First-principles data

[optB88-vdW//rev-vdW-DF2] dissociation of adsorbed CH3CH2CH2 into adsorbed CH3CHCH2 and an adsorbed H atom on Si-terminated MnP-type RhSi(011) (axes b < a < c) (remark: not checked against measurements): reaction energy (each species adsorbed separately) = 0.56 eV
[r2SCAN+rVV10//rev-vdW-DF2] SiBr3Cl(ads) → SiBr2Cl(ads) + Br(ads) on Si-terminated tetragonal WSi2(112) (remark: not checked against measurements): reaction energy (each species adsorbed separately) = -1.78 eV
[r2SCAN+rVV10//rev-vdW-DF2] CH3CH2OH(ads) → CH2CH2OH(ads) + H(ads) on the Ni(111) surface (remark: not checked against measurements): reaction energy (each species adsorbed separately) = 0.10 eV
[rev-vdW-DF2 on r2SCAN+rVV10 geometries] silicon-rich hydrogenated amorphous silicon nitride (SiN:H) with 13% H (modelled as Si52N56H16), reaction Si-H + H2O → Si-OH + H2 of one molecule with one Si-H bond, at one 1.48 Å bond picked as typical, with the attacked Si bonded to 1 H, 2 N and 1 Si, and the leaving H to 1 Si (remark: the same calculation in r2SCAN+rVV10 missed its lab check on reaction energies; the glass is a bond-switching model): reaction energy (from the free gas and the empty glass, with the by-product removed to the gas, negative if favourable) = -0.89 eV
[HSE06-D3(BJ)//r2SCAN+rVV10 with a ωB97M-V cluster correction] F-terminated Si(100)-(2×1), one F per dimer atom, etch step F(g) → F (on the site's own Ge), with the surface's Si-Si and Ge-F parted (the first reaction of F• near the Ge-Si back bond of (*Si)GeF3; once the site has reacted with 2 F2; Ge in place of the reacting Si atom), surface area of 1.18 nm² per cell (remark: not checked against measurements): reaction energy (from the separated reactants to the product) = -3.45 eV
[r2SCAN+rVV10//rev-vdW-DF2] the reaction CH3CH(CH3)CHC(CH3)CH3* → CH3C(CH3)CHC(CH3)CH3* + H* on Ru(10-11) (remark: not checked against measurements): reaction energy (each species adsorbed separately) = -0.68 eV
[HSE06-D3(BJ)//r2SCAN+rVV10] amorphous Al2O3 film surface with an areal OH density of 7.2/nm², reaction [C3H7O]* + MoCl5 → Cl* + [C3H7O]MoCl4 at a full inhibitor layer of isopropanol (bound by iPrOH + OH* → C3H7O* + H2O; 3.6 per nm²), A = 1.11 nm² per cell (remark: not checked against measurements; one patch of a glass that a learned potential made; the slab has a lower form): reaction energy (from the separated reactants to the separated products) = -0.28 eV
[optB88-vdW//r2SCAN+rVV10] clean W(110) surface, reaction Mo(NtBu)2(NMe2)2 → Mo(NtBu)2(NMe2)* + NMe2* (Mo(NtBu)2(NMe2)2 = bis(tert-butylimido)bis(dimethylamido)molybdenum) at a full inhibitor layer of bis(dimethylamino)dimethylsilane (bound by SiMe2(NMe2)2 → SiC4H12N* + C2H6N*; 1.3 per nm²), A = 1.48 nm² per cell (remark: not checked against measurements; a product has no bond to the surface, and might desorb; the inhibitors move aside, over an unknown barrier): reaction energy (from the separated reactants to the adsorbed products) = 0.08 eV
[RPBE//r2SCAN+rVV10] bare C54-TiSi2(001), reaction MoCp2H2 → MoH(C5H5)2* + H* (MoCp2H2 = bis(cyclopentadienyl)dihydridomolybdenum), 1.57 nm² cell (remark: not checked against measurements; a structure isn't fully relaxed; the slab has a lower form): reaction energy (from the separated reactants to the adsorbed products) = -0.47 eV
[optB88-vdW//rev-vdW-DF2] the reaction cyclo[C(CH2CH3)(SiI2)CHCHCHCH]* → (EtCp)* + SiI2* on Ni-terminated δ-Ni2Si(100) (axes b < a < c) (remark: not checked against measurements; a bond is so stretched that an adsorbate may be little more than its pieces): reaction energy (each species adsorbed separately) = -0.56 eV
[rev-vdW-DF2//r2SCAN+rVV10] bare rutile SnO2(110), reaction SiMe3(NMe2) → SiMe3* + NMe2* (dissociative adsorption), 1.29 nm² cell (remark: not checked against measurements; charge probably enters the slab's conduction band, so it's sensitive to the k-mesh and method; sensitive to the slab's thickness; the path was followed in a higher electronic state): reaction energy (from the separated reactants to the product) = -2.49 eV
[RPBE//r2SCAN+rVV10] Cl-covered Ta(110) (3.3 Cl atoms per nm² on the terrace), etch step *TaCl3 + *Cl → TaCl4(g) (the Ta is an adatom, and takes Cl from the terrace), surface area of 1.23 nm² per cell (remark: not checked against measurements): reaction energy (to the adsorbed product in its lowest form found) = 0.19 eV